Computed values

C9H12BrN3O4S (space group No. 2) by r2SCAN+rVV10 → electron effective mass m* 18.00 mₑ
C6H6Au2N4Sn (space group No. 15) by r2SCAN+rVV10 → electron effective mass m* 0.61 mₑ
Ba4PSe2Cl (space group No. 10) by r2SCAN+rVV10 → electron effective mass m* 0.44 mₑ
Ca2LaAgS4 (space group P2/m) by r²SCAN → electron effective mass m* 0.59 mₑ
KYW2O8 (space group C2/c) by r²SCAN → electron effective mass m* 4.10 mₑ
ThCaNa2F8 (space group No. 119) by r²SCAN → electron effective mass m* 13.00 mₑ
PuNa4O5 (space group No. 87) by r²SCAN → electron effective mass m* 14.00 mₑ
MnRb2GeBr6 (space group No. 225) by r2SCAN+U+rVV10 → electron effective mass m* 0.36 mₑ
Ga2BeS4 (space group No. 82) by r²SCAN → electron effective mass m* 0.51 mₑ
C5H12N2O (space group No. 15) by r2SCAN+rVV10 → electron effective mass m* 1.10 mₑ
CsBC3BrF9 (space group No. 198) by r²SCAN → electron effective mass m* 17.00 mₑ
CsAu(N3)4 (space group C2/c) by r²SCAN → electron effective mass m* 4.70 mₑ
Cu2ZnB2O6 (space group P21/c) by r²SCAN → electron effective mass m* 16.00 mₑ
SnTl2Cs2Br6 (space group No. 12) by r2SCAN+rVV10 → electron effective mass m* 0.57 mₑ
PaHg3Se2F6 (space group No. 12) by r2SCAN+rVV10 → electron effective mass m* 7.50 mₑ
ordered Ba0.25Sr0.75S (space group No. 65) by r2SCAN+rVV10 → electron effective mass m* 0.45 mₑ
C10H14AgNO6S (space group No. 4) by r2SCAN+rVV10 → electron effective mass m* 15.00 mₑ
BiMg2Rb2Sb (space group No. 99) by r2SCAN+rVV10 → electron effective mass m* 0.14 mₑ
CaZn2Ti8O19 (space group P1) by r²SCAN → electron effective mass m* 14.00 mₑ
HgAg2GeSe3S (space group No. 8) by r2SCAN+rVV10 → electron effective mass m* 0.11 mₑ
PbSr3Na2O6 (space group No. 12) by r²SCAN → electron effective mass m* 0.46 mₑ
CuC3N3H4Br (space group No. 2) by r2SCAN+rVV10 → electron effective mass m* 3.30 mₑ
ZnAl2Se4O12 (space group No. 7) by r²SCAN → electron effective mass m* 3.20 mₑ
NdKS2 (space group No. 166) by r2SCAN+rVV10 → electron effective mass m* 0.56 mₑ